DFT results

double-layer WSSe with AbA BcB stacking order and Se-terminated outer surfaces (planes Se, W, S, S, W, Se), ε_xx = ε_yy = -4%, atomic planes listed from the bottom, A/B/C for anions and a/b/c for cations
functional: HSE06-D3(BJ) on r²SCAN+rVV10 geometries
remark: not checked against measurements
out-of-plane potential difference (top minus bottom, in vacuum): -46.8 mV

parallel bilayer of GaSe-type AlSe on PtSe2 midway between AbC AbbA and AbC BccB stacking, stacking listed bottom to top, anions in uppercase, layers strained to a common in-plane lattice constant
functional: HSE06-D3(BJ) on r²SCAN+rVV10 geometries
remark: not checked against measurements
out-of-plane potential difference (top minus bottom, in vacuum): 129.7 mV